{"compound": "α-aluminum oxide", "space_group": "R-3c, No. 167", "system": "sodium on the aluminum site, N↑ − N↓ equivalent to 2 μB at q = +2 and 3 μB at q = +1, higher-lying local minimum at q = +1", "method": "DD-r²SCAN", "remark": "the spin is unsure", "transition level above valence band (+2/+1) [eV]": 1.29, "transition level below conduction band (+2/+1) [eV]": 8.86}
{"compound": "hafnium orthosilicate", "space_group": "I41/amd, No. 141", "system": "iron interstitial defect", "method": "HSE06", "remark": "a lower state may be missing; less sure for a partly filled d or f shell; a charge may not be stable; the host's gap may be too narrow; this method missed its lab check", "transition level above valence band (0/-1) [eV]": 6.04, "transition level below conduction band (0/-1) [eV]": 1.21, "transition level above valence band (-1/-2) [eV]": 6.18, "transition level below conduction band (-1/-2) [eV]": 1.06}
{"compound": "beta-silicon nitride", "system": "vacancy-hydrogen pair (V_N–H_i), N site with Si coordination number 3 and average bond distance 1.73 Å, supercell moment 0 μB for charge 0, 1 μB for charge -1, metastable atomic arrangement for charge -1", "method": "HISS", "remark": "one charge is never the lowest (negative U); this method missed its lab check", "transition level above valence band (0/-1) [eV]": 5.41, "transition level below conduction band (0/-1) [eV]": 1.22}
{"compound": "ordered Hf0.5Zr0.5O2", "space_group": "Pc, No. 7", "system": "yttrium-hydrogen pair (Y_Zr–H_i), N↑ − N↓ equivalent to 1 μB at q = +1 and 0 μB at q = 0, higher-lying local minimum at q = 0", "method": "DD-r²SCAN", "remark": "the same atoms are lower as another defect; the host itself traps this carrier about as well", "transition level above valence band (+1/0) [eV]": 0.89, "transition level below conduction band (+1/0) [eV]": 5.44}
{"compound": "1T-hafnium disulphide", "space_group": "P-3m1, No. 164", "system": "iridium on the hafnium site", "method": "r²SCAN+rVV10 with HSE06 band edges + a polaron self-interaction correction", "remark": "spin-orbit coupling matters here, and is left out; less sure for a partly filled d or f shell; may be too deep", "transition level above valence band (0/-1) [eV]": 0.37, "transition level below conduction band (0/-1) [eV]": 1.49}
{"compound": "Al2SbAs", "space_group": "P-4m2", "system": "Si on As's site, an ordered alloy", "method": "r²SCAN+rVV10 with HSE06 band edges", "remark": "spin-orbit coupling matters here, and is left out; may be too deep; only probably shallow; this method missed its lab check", "transition level above valence band (0/-1) [eV]": 0.11, "transition level below conduction band (0/-1) [eV]": 1.22}
{"compound": "rutile germania", "space_group": "P42/mnm, No. 136", "system": "rhodium on the germanium site, lowest-energy structure taken separately for each charge", "method": "HSE06", "remark": "not checked against measurements", "transition level above valence band (0/-1) [eV]": 1.93, "pressure coefficient of the transition level's height above the valence band (0/-1) [meV/GPa]": 13, "pressure coefficient of the transition level's depth below the conduction band (0/-1) [meV/GPa]": 40}
{"compound": "C-type lanthana", "system": "niobium on the lanthanum site, 24d site, 6-fold O coordination, mean distance 2.45 Å", "method": "G0W0 from r²SCAN + r²SCAN relaxation energies", "remark": "less sure for a partly filled d or f shell; r2SCAN misplaces the host's 4f levels; the host's gap may be too narrow; a doubtful quasiparticle; not converged with the cell's size; not checked against measurements", "transition level above valence band (0/-1) [eV]": 4.96}
{"compound": "silicon carbodiimide nitride", "space_group": "Aea2, No. 41", "system": "tantalum on the silicon site", "method": "G0W0 from r²SCAN + r²SCAN relaxation energies", "remark": "spin-orbit coupling matters here, and is left out; less sure for a partly filled d or f shell; a charge may not be stable; an unsure finite-size correction; the carriers may be the host's own; the host's gap may be too narrow; not converged with the cell's size; not checked against measurements", "transition level above valence band (-2/-3) [eV]": 6.43}
{"compound": "O interstitial in amorphous InGaZnO4", "system": "at a site where it rests at charge 0 as a peroxide ion, with O bonded to Ga at 1.86 Å, and O bonded to Zn at 2.01 Å, In at 2.15 Å", "method": "HSE06", "remark": "a learned potential made the glass; not checked against measurements, and a related check on crystals missed; one site in one model; includes a lasting rearrangement of the glass", "transition level above valence band (0/-2) [eV]": 1.45}
{"compound": "rhombohedral LAO", "system": "silver on the aluminum site", "method": "HSE06", "remark": "less sure for a partly filled d or f shell; r2SCAN misplaces the host's 4f levels; a charge may not be stable; the host's gap may be too narrow", "transition level above valence band (+2/+1) [eV]": 0.98, "transition level below conduction band (+2/+1) [eV]": 4.50, "transition level above valence band (+1/0) [eV]": 1.21, "transition level below conduction band (+1/0) [eV]": 4.27}
{"compound": "monoclinic hafnia", "space_group": "P21/c, No. 14", "system": "sulfur-vacancy pair (S_O–V_O), lowest-energy structure taken separately for each charge", "method": "HSE06", "remark": "its two charges lie on unlike sites or axes; not checked against measurements", "transition level above valence band (+2/+1) [eV]": 4.33, "pressure coefficient of the transition level's height above the valence band (+2/+1) [meV/GPa]": -34, "pressure coefficient of the transition level's depth below the conduction band (+2/+1) [meV/GPa]": 34}
{"compound": "Nb on W's site beside C on S's site in free-standing monolayer 2H-WS2", "method": "rev-vdW-DF2", "remark": "such values missed their lab check", "transition level above valence band (-1/-2) [eV]": 2.30, "transition level below conduction band (-1/-2) [eV]": -0.44, "transition level relative to the vacuum level (-1/-2) [eV]": -3.63}
{"compound": "rhombohedral bismuth(III) telluride", "space_group": "R-3m, No. 166", "system": "boron on the tellurium site, at the 6c lattice site, which has 3 bismuth and 2 tellurium atoms as neighbours (mean distance 3.36 Å)", "method": "r²SCAN+rVV10 with HSE06 band edges", "remark": "spin-orbit coupling matters here, and is left out; an unsure finite-size correction; this method missed its lab check", "transition level above valence band (+5/+4) [eV]": 0.31, "transition level below conduction band (+5/+4) [eV]": 0.53}
{"compound": "AlSb", "space_group": "F-43m", "system": "Cu on Al's site", "method": "DD-RSH-CAM", "remark": "spin-orbit coupling matters here, and is left out; may be too deep; less sure for a partly filled d or f shell; this method missed its lab check", "transition level above valence band (-1/-2) [eV]": 0.66, "transition level below conduction band (-1/-2) [eV]": 1.13}
{"compound": "β-gallium(III) oxide", "system": "iron-zirconium pair (Fe_Ga–Zr_Ga), lowest-energy structure taken separately for each charge", "method": "HSE06", "remark": "not checked against measurements", "transition level above valence band (+1/0) [eV]": 3.17, "pressure coefficient of the transition level's height above the valence band (+1/0) [meV/GPa]": 18, "pressure coefficient of the transition level's depth below the conduction band (+1/0) [meV/GPa]": 28}